PW6B95-D3(BJ) on a saddle from the learned potential OrbMol-v2 run on gas-phase protolysis WH2Cp2 + HBr → WH2CpBr + CpH (remark: not checked against measurements; DFT didn't confirm this saddle) finished: transition-state electronic energy relative to the separated reactants (singlet path) = 115.4 kJ/mol
r²SCAN-D4 on a saddle from the learned potential OrbMol-v2 run on gas-phase reaction WF6 + Si(NH2)(OSiH3)3 → W(NH2)F5 + SiF(OSiH3)3, second reactant: a molecular model of an amino group on oxide; surface modeled: silicon oxynitride (remark: not checked against measurements; DFT didn't confirm this saddle) finished: transition-state electronic energy relative to the separated reactants (singlet path, step 2 of 2) = 22.7 kJ/mol
ωB97M-V on a saddle from the learned potential OrbMol-v2 run on gas-phase silylation reaction ReF₆ + Si₂H₆ → Re(SiH₃)F₅ + SiH₃F (remark: not checked against measurements; DFT didn't confirm this saddle; strong spin-orbit coupling is left out) finished: transition-state electronic energy relative to the separated reactants (doublet path) = 119.9 kJ/mol
PW6B95-D3(BJ) on a saddle from the learned potential OrbMol-v2 run on metathesis reaction MoO₂(C₂H₅)Br + Zn(C₂H₅)₂ → MoO₂(C₂H₅)₂ + Zn(C₂H₅)Br in the gas phase (remark: not checked against measurements; DFT didn't confirm this saddle) finished: transition-state electronic energy relative to the separated reactants (singlet path) = -33.8 kJ/mol
ωB97M-V on a saddle from the learned potential OrbMol-v2 run on metathesis reaction TaBr₅ + TiCl₄ → TaBr₄Cl + TiBrCl₃ in the gas phase (remark: not checked against measurements; DFT didn't confirm this saddle) finished: transition-state electronic energy relative to the separated reactants (singlet path, step 1 of 2) = -21.1 kJ/mol
PW6B95-D3(BJ) on a saddle from the learned potential OrbMol-v2 run on gas-phase reaction of IrCl₃ with CH₄ giving the oxidative-addition product IrH(CH₃)Cl₃ (remark: not checked against measurements; DFT didn't confirm this saddle; strong spin-orbit coupling is left out) finished: transition-state electronic energy relative to the separated reactants (singlet path, step 1 of 2) = 49.2 kJ/mol, transition-state electronic energy relative to the separated reactants (singlet path, step 2 of 2) = 61.2 kJ/mol
ωB97M-V on a saddle from the learned potential OrbMol-v2 run on homogeneous gas-phase protolytic reaction between RuHF₄ and H₂ producing RuH₂F₃ and HF (remark: not checked against measurements; DFT didn't confirm this saddle) finished: transition-state electronic energy relative to the separated reactants (quartet path, step 2 of 2) = 118.7 kJ/mol
PW6B95-D3(BJ) on a saddle from the learned potential OrbMol-v2 run on gas-phase ligand exchange VOCl3 + Al(N(CH3)2)3 → VO(N(CH3)2)Cl2 + Al(N(CH3)2)2Cl (remark: not checked against measurements; DFT didn't confirm this saddle) finished: transition-state electronic energy relative to the separated reactants (singlet path, step 2 of 2) = -125.2 kJ/mol